Simulation summary

The recoil ejection of Cl from the surface of Cl/Si(100) at a coverage of 1.7 nm⁻² (substrate initially bare with p(2×2) buckled dimers) (1.18 nm² slab at 0 K, outermost Cl launched along the outward normal, 1 bond to substrate Si) was studied in r2SCAN molecular dynamics (remark: this method missed its lab check on differences between elements' cohesive energies), where its threshold energy for recoil ejection equals 5.02 eV and its threshold recoil energy as a multiple of the removal energy without relaxation equals 1.23.